We ran MS1 on ordered HfSe<sub>0.25</sub>S<sub>0.75</sub>Te (space group Cm, monoclinic) (remark: doubtful: it includes the strain energy of another functional's geometry) and found that its formation enthalpy is -1.17 eV/atom.
We ran TPSS on Sn<sub>2</sub>Sb<sub>2</sub>Se<sub>5</sub> (space group P-3m1, trigonal) (remark: doubtful: it includes the strain energy of another functional's geometry) and found that its formation enthalpy is -0.37 eV/atom. Measurements on Sn2Sb2Se5 (phase not stated) find a formation enthalpy of -338.6 kJ/mol (298 K, EMF).
When Tl<sub>3</sub>AgH<sub>4</sub> (space group Imm2, orthorhombic) is calculated with PET-MAD-S 1.6 (machine-learned potential) (remark: doubtful: it relaxed to a cell whose proportions differ from the given one's by over 8%), the formation enthalpy is 0.29 eV/atom.
When FeCoSn4 (space group I422) is calculated with PBEsol, the formation enthalpy is -0.08 eV/atom.
We ran HSE06 on AgNb3O8 (space group Cm) and found that its formation enthalpy is -2.37 eV/atom.
We ran HSE06+D3(BJ) on Ni3GeTe2 (space group P63/mmc) (remark: doubtful: it includes the strain energy of another functional's geometry) and found that its formation enthalpy is -0.34 eV/atom.
We ran PET-OMat-S (machine-learned potential) on ScPd<sub>14</sub>Zn (space group P4/mmm, tetragonal) and found that its formation enthalpy is -0.30 eV/atom.
We ran rVV10 on a sheet of Zr3Ti2S10 (space group C2/m) (1 layer) and found that its formation enthalpy is -1.49 eV/atom.
We ran PBEsol on Co21Ni2Pt (space group Immm) and found that its formation enthalpy is 0.01 eV/atom.
We ran SevenNet-0 (machine-learned potential) on sodium metagallate (space group Pna2<sub>1</sub>, orthorhombic) and found that its formation enthalpy is -1.90 eV/atom.
We ran r2SCAN-L on MnFe<sub>3</sub>Co<sub>3</sub> (space group Fmm2, orthorhombic) (remark: doubtful: it includes the strain energy of another functional's geometry) and found that its formation enthalpy is 0.00 eV/atom.
When Mg<sub>4</sub>In<sub>4</sub>Sn (space group I4/mmm, tetragonal) is calculated with PBEsol+D3(BJ) (remark: doubtful: it includes the strain energy of another functional's geometry), the formation enthalpy is -0.10 eV/atom.